Relaxed structures from a DFT study of interstitial O near the interface of amorphous HfO2 on amorphous InGa3Zn2O8

They can include metastable forms and reference structures, such as a clean host or a free molecule. Learned potentials proposed many of the starting structures, and made any amorphous part.

A periodic cell (Ga60Hf80In20O321Zn40), relaxed in HSE06:
521
Lattice="11 11 0 -11 11 0 0 0 25.96" pbc="T T T"
O 6.314 8.345 0.015
Ga 0.857 15.886 0.142
Ga 0.844 4.809 0.163
O 0.635 12.309 0.343
O 0.603 1.319 0.402
Ga 1.808 9.301 0.554
Ga -9.197 9.378 0.552
O -6.682 10.993 0.649
O 4.529 5.723 0.721
O 4.3 10.955 0.664
O 4.474 16.767 0.68
O 0.595 19.011 0.728
O 0.502 8.031 0.849
O -0.736 5.797 0.93
O 3.457 8.431 0.912
O -7.558 8.475 0.895
O -0.767 16.86 0.917
Zn -6.226 12.884 1.006
Zn 4.747 12.872 0.974
In -1.289 2.453 1.105
In -1.246 13.415 1.082
O -3.28 9.938 1.3
O 7.666 9.993 1.302
O 1.824 5.484 1.639
O 1.797 16.53 1.627
O -3.836 5.841 1.671
Zn -3.696 11.826 1.703
Zn 7.261 11.874 1.711
O -3.805 16.857 1.698
Zn -3.942 7.96 1.758
Zn 7.093 7.966 1.808
In -1.214 9.777 1.819
In 9.743 9.863 1.845
O -10.028 10.347 1.94
O 1.039 10.333 1.915
Zn 5.701 15.568 2.005
Ga -6.487 9.766 2.07
Ga 4.508 9.764 2.119
Ga -9.635 12.283 2.144
Ga 1.393 12.251 2.109
O -4.764 13.601 2.148
O 6.197 13.608 2.13
Zn -5.262 15.557 2.115
O -7.88 13.012 2.16
O 3.14 13 2.161
Ga 0.46 17.779 2.232
Ga 0.513 6.731 2.261
O -2.009 7.735 2.34
O 0.571 13.98 2.339
O -1.926 18.853 2.31
O 0.543 3.02 2.385
In 3.48 6.752 2.44
In 3.428 17.804 2.395
Ga -2.14 5.609 2.533
O -1.64 11.832 2.456
O 9.31 11.878 2.488
Ga -2.11 16.582 2.52
O -2.152 3.719 2.572
O -2.074 14.702 2.552
Zn 2.576 14.839 2.561
Zn 2.591 3.83 2.657
O -5.77 8.077 2.826
O 5.237 8.063 2.884
O -5.235 11.033 2.966
O 5.753 11.056 3.017
O 1.728 7.809 3.146
O 1.645 18.861 3.123
O 4.212 15.911 3.234
O 4.208 4.888 3.331
O -7.695 10.158 3.415
O -0.437 5.786 3.543
O 3.324 10.158 3.466
O -0.433 16.764 3.514
Zn -3.411 13.831 3.632
Ga 1.499 9.629 3.703
Ga -9.525 9.659 3.722
Zn -6.981 11.979 3.675
Zn 4.023 12.018 3.715
Zn 7.47 13.891 3.655
Ga 0.132 15.028 3.829
Ga 0.122 4.058 3.881
O -0.717 9.597 3.953
O 1.157 11.707 4.039
O -0.73 20.683 4.016
O -9.851 11.762 4.083
O -2.85 17.131 4.225
O -2.86 6.017 4.311
O 1.874 15.298 4.399
O 1.863 4.267 4.526
In -1.977 7.927 4.479
Ga -4.265 10.626 4.452
Ga 6.726 10.658 4.5
In -0.921 11.762 4.492
In 10.054 11.809 4.526
In -1.938 18.981 4.483
Ga 5.493 7.832 4.743
Ga -5.567 7.853 4.69
O -3.919 8.859 4.662
O 7.11 8.897 4.686
O 3.499 17.947 4.727
O 3.517 6.878 4.878
O -2.995 11.963 4.884
Ga 3.443 16.075 4.949
O -0.787 2.96 5.04
O 7.988 11.992 4.97
O -0.697 13.916 5.026
O -4.345 14.68 5.021
Ga 3.436 5.03 5.098
O 6.467 14.576 5.115
O -7.314 12.963 5.228
O 3.66 12.886 5.334
Ga -3.848 5.176 5.566
O 1.597 9.286 5.559
Ga -3.646 16.247 5.596
O 1.63 20.307 5.57
O -5.165 6.42 5.742
O 5.986 6.443 5.804
O -5.136 11.221 5.944
O 5.866 11.205 6.027
In 1.876 12.112 6.005
In -9.091 12.304 6.017
Zn -5.862 13.91 6.016
Ga 2.784 19.016 6.043
Ga 2.745 8.005 6.094
O -6.431 8.672 6.306
O 4.549 8.675 6.334
Zn 4.899 13.98 6.295
O -1.332 7.886 6.447
O -1.132 18.836 6.393
O -0.194 11.273 6.523
O -0.225 0.341 6.58
O 4.084 4.485 6.716
Zn -0.013 9.279 6.661
Ga -3.521 12.115 6.735
O 3.694 15.59 6.69
Zn 0.031 20.348 6.662
Ga -0.599 3.391 6.809
Ga 7.396 12.128 6.793
Ga -0.489 14.34 6.808
Ga -6.295 10.37 7.05
Ga 4.717 10.345 7.132
O -2.573 16.096 7.112
O 0.114 16.055 7.119
O 1.031 2.685 7.307
O -0.593 5.147 7.26
O -3.19 5.211 7.321
O 1.109 13.528 7.341
O 3.002 10.943 7.409
O -7.998 11.021 7.367
O -1.871 13.233 7.448
O -4.67 13.36 7.441
Ga -1.202 17.338 7.433
Zn -5.44 7.143 7.467
Zn 5.503 7.215 7.469
Zn 1.995 16.207 7.525
O -1.948 2.319 7.6
Ga -1.984 6.632 7.625
O 6.277 13.37 7.595
O 2.191 18.234 7.582
O 1.984 7.429 7.664
O -2.681 10.719 7.705
O 8.244 10.759 7.836
Zn 0.795 5.924 8.221
Ga -1.089 11.613 8.201
Ga 9.87 11.62 8.216
O -3.661 7.665 8.279
O 7.142 7.647 8.361
Ga 4.385 4.608 8.577
O 0.368 9.813 8.641
O -5.277 10.351 8.554
In -3.323 3.628 8.711
O 5.719 10.41 8.658
In -3.154 14.568 8.672
O 0.391 20.791 8.653
Ga -3.584 9.478 8.817
O 4.412 6.508 8.921
Ga 7.369 9.388 8.878
Ga 2.184 10.239 8.905
Ga -8.825 10.385 8.901
Zn 1.722 2.786 9.037
Zn 1.896 13.507 9.009
O -6.397 6.616 9.058
Zn -5.483 12.525 9.051
O -7.26 13.952 9.097
O -0.878 6.932 9.193
Zn 5.496 12.46 9.221
O 3.894 13.844 9.195
O -4.837 15.683 9.177
O -0.923 17.937 9.188
Ga 2.756 7.308 9.433
Ga 2.763 18.34 9.384
O 3.463 9.076 9.539
O 2.065 5.532 9.626
O -7.61 9.156 9.554
Ga 4.292 15.638 9.594
O 2.473 16.413 9.633
O -3.711 12.851 9.717
O -1.372 14.934 9.741
O 6.174 15.685 9.924
Ga -0.337 8.696 9.982
O 2.028 11.666 10.016
O -9.071 11.841 9.956
O -1.018 12.025 10.039
Ga -0.31 19.635 9.969
In 6.452 6.572 10.116
O -2.067 9.41 10.084
O 9.879 11.953 10.053
O 7.145 13.111 10.116
O 8.902 9.224 10.175
In -4.595 6.806 10.259
O -2.119 4.218 10.443
Ga -1.28 16.622 10.42
O -4.553 8.983 10.522
O 1.284 7.943 10.608
O 6.417 8.844 10.578
Ga -6.189 9.926 10.607
O -6.195 11.743 10.636
O 1.288 18.805 10.568
Ga -1.469 5.929 10.7
Ga 4.797 9.825 10.69
O 1 3.197 10.766
O 1.463 14.069 10.802
O 4.853 11.646 10.857
Ga 8.313 12.083 11.037
Ga -2.69 12.221 10.995
Zn 0.501 11.359 11.113
In -7.626 13.08 11.11
Zn 0.495 0.523 11.174
O -2.919 16.782 11.225
O -2.79 7.003 11.262
In 3.361 12.968 11.257
Ga 1.733 4.877 11.384
O 3.847 15.179 11.49
Ga 1.978 15.829 11.454
O 3.424 4.094 11.627
Zn 7.233 14.638 11.573
Ga -3.008 9.025 11.665
Ga 7.89 9.111 11.727
In -0.52 14.085 11.719
O 0.058 16.204 11.65
O -0.094 5.423 11.772
O 5.293 6.51 11.832
O -0.006 9.618 11.892
O 0.101 20.646 11.851
O -5.801 6.781 11.965
In -0.715 3.218 12.113
O -3.212 10.972 12.247
O -2.484 13.587 12.219
O 7.657 10.861 12.252
O 4.399 9.239 12.374
O -6.503 9.508 12.368
Zn -3.416 15.289 12.417
Ga 4.7 4.978 12.513
Ga 1.108 8.111 12.509
O 8.39 13.225 12.519
Ga 1.11 19.062 12.46
Ga 4.889 16.164 12.625
O 2.058 6.424 12.831
O 0.163 12.329 12.802
O 2.177 17.395 12.76
O 0.06 1.352 12.909
O -8.118 12.117 12.874
Zn 5.692 7.961 13.117
O 2.985 12.06 13.073
O -5.132 14.687 13.097
O 6.321 15.168 13.138
O 7.632 8.122 13.165
Zn -5.302 8.245 13.194
O 1.718 14.874 13.234
O 1.243 3.844 13.337
O -0.403 18.329 13.319
O -3.408 8.538 13.354
O -0.411 7.507 13.51
Zn 10.379 10.44 13.463
Zn -0.586 10.521 13.487
Zn -7.658 10.33 13.553
Zn 3.508 10.23 13.664
Hf 0.355 16.489 13.803
O -1.298 4.263 13.887
Hf 0.22 5.618 13.933
O -0.789 14.866 13.896
O 2.112 19.647 14.03
Hf 1.691 2.112 14.075
O 2.092 8.687 14.081
Hf 1.658 13.129 14.071
Hf -3.639 11.686 14.182
Hf 7.443 11.933 14.155
O 4.239 5.33 14.3
O -3.133 16.253 14.269
O 4.273 16.255 14.39
Zn -2.142 18.304 14.42
Zn -2.029 7.816 14.482
Hf 3.168 6.983 14.682
O 8.887 10.734 14.729
Hf 3.192 17.977 14.672
O -2.074 10.633 14.773
O 5.775 13.091 14.81
O 4.941 7.987 14.918
O -5.356 12.723 14.912
O -6.013 7.881 14.969
O 0.422 10.649 15.15
Hf -5.887 14.663 15.094
O 0.377 21.576 15.1
O -2.505 13.078 15.248
Hf 5.673 15.055 15.166
O -4.751 10.39 15.315
O 6.119 10.662 15.266
O 1.707 16.712 15.315
O 1.668 5.746 15.381
O -7.884 10.759 15.427
O 8.583 13.178 15.39
O -7.849 13.931 15.393
O -3.973 15.814 15.366
O -0.894 16.911 15.52
O 3.294 10.611 15.558
O 3.12 13.55 15.553
Hf -1.94 15.09 15.6
O -0.877 5.957 15.727
O 0.692 1.967 15.819
O -3.727 5.083 15.756
O 0.574 13.038 15.79
Hf -1.879 4.17 15.858
Hf -1.039 11.833 16.107
Hf 10.016 11.818 16.114
Hf 4.593 12.004 16.135
O -3.072 18.858 16.08
O -2.898 7.909 16.165
Hf 1.595 9.441 16.174
Hf 1.556 20.429 16.165
Hf -6.242 11.481 16.345
Hf 6.156 8.868 16.397
Hf -4.753 8.644 16.457
O 2.744 7.687 16.614
O 2.748 18.697 16.574
O -0.002 19.043 16.718
O 0.03 8.124 16.825
O -0.001 4.008 17.033
O -0.06 15.058 16.964
Hf 0.626 17.115 16.987
Hf 0.701 6.204 17.117
O -5.52 14.965 17.053
Hf 1.925 3.013 17.159
Hf 1.834 13.94 17.187
O 5.387 14.949 17.16
O 5.47 7.184 17.527
O -6.186 9.719 17.544
O 10.096 10.334 17.498
O -2.576 15.382 17.53
O -5.467 7.121 17.647
O -1.024 10.408 17.573
O 5.918 12.175 17.644
O -4.872 12.147 17.704
Hf -1.876 19.459 17.673
O -2.521 4.186 17.798
Hf -1.841 8.478 17.844
O -7.383 12.777 17.758
Hf -4.217 16.633 17.849
O -1.355 1.743 17.932
Hf -4.117 5.503 17.933
O 4.948 9.678 17.949
O 7.486 9.676 17.863
O -8.846 10.106 17.896
O 2.158 10.08 17.927
O 3.462 12.825 17.929
O -1.48 12.884 17.851
O 2.205 4.835 18.028
O 2.13 15.818 17.973
O -3.602 9.539 18.065
Hf -7.319 8.045 18.429
Hf 3.678 8.064 18.454
O 1.238 1.873 18.64
O 1.004 12.72 18.609
O -2.735 6.771 18.722
O -2.796 17.876 18.672
Hf -5.657 13.791 18.799
Hf -1.006 14.704 18.803
O -0.268 16.793 18.845
Hf -0.859 3.554 18.929
O -0.219 5.687 18.928
Hf 5.247 13.766 18.871
O 1.664 7.482 19.022
O 1.701 18.546 19.015
Hf 6.371 10.874 19.212
Hf -0.839 11.521 19.245
Hf -4.413 10.993 19.347
Hf 10.033 11.283 19.3
Hf -8.278 11.51 19.293
Hf 2.653 11.453 19.366
O -4.938 15.767 19.432
O -0.885 19.476 19.513
O -0.854 8.346 19.619
O 6.172 15.616 19.572
O 3.833 17.354 19.625
O 3.85 6.434 19.686
O 6.894 13.02 19.825
O -4.01 13.12 19.847
Hf 1.796 5.595 19.948
Hf 1.768 16.633 19.879
O -7.543 9.399 20.02
O -6.29 11.925 19.952
O 4.598 11.904 20.023
O 3.252 9.394 20.12
O 8.298 10.755 20.119
O -2.227 15.57 20.131
O 0.774 10.736 20.196
O -10.177 10.77 20.156
O -2.515 10.83 20.179
O -2.066 4.425 20.331
O 0.685 14.93 20.259
O -1.032 1.967 20.448
O 0.77 3.868 20.374
O -6.78 14.402 20.41
Hf -1.562 17.508 20.399
Hf -1.513 6.425 20.483
O -1.181 13.166 20.463
O 4.153 14.423 20.464
Hf 0.93 19.761 20.495
Hf 0.963 8.735 20.559
O 6.108 9.714 20.953
O -4.763 9.768 20.97
O -8.549 12.523 21.147
Hf 4.745 5.293 21.186
O 2.31 12.626 21.151
Hf 4.694 16.308 21.226
O 0.38 17.807 21.238
O 0.425 6.727 21.303
O -2.896 7.654 21.346
Hf -3.294 14.272 21.327
Hf 7.502 14.299 21.253
O -2.937 18.679 21.327
Hf 0.641 2.204 21.502
Hf 0.527 13.376 21.54
O 2.618 16.602 21.721
O 2.684 5.562 21.765
Hf -6.566 9.066 21.846
Hf -2.799 9.596 21.84
Hf 8.052 9.616 21.823
Hf 4.353 9.014 21.89
O -0.779 20.522 21.888
O -4.407 4.922 22.049
O -5.714 7.188 21.979
O 5.3 7.153 22.018
O -0.65 9.42 21.991
Hf -6.728 13.001 22.006
Hf 4.157 12.993 22.033
O -4.359 15.881 21.976
O 2.291 19.458 22.077
O 2.291 8.392 22.169
O -1.882 16.628 22.38
O -1.881 5.697 22.535
O 4.179 10.938 22.535
O -6.69 10.973 22.525
O -4.713 13.148 22.507
O 6.161 13.158 22.515
O -2.364 2.775 22.876
O -6.735 14.946 22.899
O 4.182 14.977 22.911
Hf -3.767 17.643 22.921
Hf -3.765 6.69 22.965
O -2.258 13.814 22.992
Hf 1.631 17.8 23.045
O 0.495 3.381 23.118
Hf 1.636 6.721 23.1
O 0.477 14.528 23.133
O 0.448 0.887 23.225
O 0.428 11.959 23.233
O -3.834 8.741 23.452
O 7.201 8.671 23.508
O -2.257 10.714 23.513
O 8.629 10.75 23.496
Hf -0.393 21.156 23.713
Hf -1.308 4.257 23.792
Hf -0.253 10.138 23.792
Hf -1.369 15.435 23.911
O 0.29 19.229 23.911
O 0.378 8.167 24.011
O -6.752 8.927 23.988
O 4.288 8.905 24.032
O -7.809 12.701 24.01
O 3.157 12.696 24.047
O 3.114 6.33 24.422
Hf -3.882 13.199 24.427
Hf 7.079 13.219 24.391
O 3.092 17.377 24.363
O 0.289 5.739 24.488
O 5.803 5.945 24.455
O -5.219 5.984 24.459
O 0.31 16.824 24.488
Hf 3.909 10.839 24.569
Hf -7.039 10.861 24.556
Hf 1.287 2.114 24.681
O -4.883 11.304 24.693
O 6.057 11.312 24.68
Hf 1.254 13.206 24.657
O -2.47 17.481 24.653
Hf 4.138 4.455 24.787
O -2.594 6.755 24.768
Hf 4.128 15.509 24.795
O -2.959 3.959 24.986
O 1.912 10.24 24.953
O -9.044 10.345 24.982
Hf -3.468 9.934 25.135
O -2.98 14.924 25.085
Hf 7.466 9.949 25.153
Hf -6.377 7.474 25.334
Hf -0.807 7.319 25.395
Hf 4.652 7.428 25.363
O -5.581 13.99 25.408
O 5.412 14.027 25.407
Hf -0.816 18.388 25.379
O -0.338 3.448 25.506
O 2.319 3.788 25.458
O -1.349 9.406 25.525
O -0.324 14.511 25.529
O 2.327 14.837 25.475
O -1.423 20.41 25.505
Zn -3.756 5.509 25.765
Zn -3.797 16.495 25.8
O -2.765 12.288 25.893
O 8.188 12.332 25.885
O -4.749 8.425 25.952
